Calculated properties

Cu in place of one Ni atom 0.5 Å below the Ni/Si-terminated NiSi(111) surface, axes b < a < c by rev-vdW-DF2 → height of Cu above the clean surface's top atoms -0.44 Å, displacement of Cu from the lattice site 0.10 Å, distance from Cu to the nearest Si 2.37 Å, distance from Cu to the nearest Ni 2.58 Å, Bader charge of Cu -0.15 e, largest displacement of a host atom 0.22 Å